{"formula": "Ca3Si9B36C", "sg": "R3m", "xc": "r²SCAN", "nearest-neighbour B–C distance [Å]": 1.63, "NN B–B separation [Å]": 1.73, "nearest-neighbour Si–C distance [Å]": 1.84, "nearest-neighbour Si–B distance [Å]": 1.96, "NN Si–Si separation [Å]": 2.35, "nearest-neighbour Ca–B distance [Å]": 2.77}